First-principles data

compound, space group, system, functional, remark, surface energy [J/m2]
HfNbCN, R3m, "(11-20) surface, 6.3 Å film", DFT (PBE), doubtful: it includes the strain energy of another functional's geometry, 2.97
CsSi, Cmcm, "(001) surface, 5.8 Å film", SevenNet-0 (machine-learned potential), -, 0.38
Pb2SSe, R-3m, "(11-20)-oriented surface, film thickness 4.2 Å", SevenNet-0 (machine-learned potential), -, 0.15
InGaSb2, P3m1, "(11-20) surface, 8.9 Å film", LAK, doubtful: it includes the strain energy of another functional's geometry, 0.38
HgPb4Pt, I422, "(100)-oriented surface, film thickness 15.1 Å", DFT (PBE), -, 0.31
C2InV, R3m, "(11-20)-oriented surface, film thickness 5.1 Å", DFT (PBEsol), -, 1.75
molybdenum tetraphosphide (MoP4), C2/c, "(001)-oriented surface, film thickness 5.5 Å", MACE-MPA-0 (machine-learned potential), -, 0.93
LiMgAs, P4/nmm, "(100) surface, 5.9 Å film", rev-vdW-DF2, doubtful: it includes the strain energy of another functional's geometry, 1.05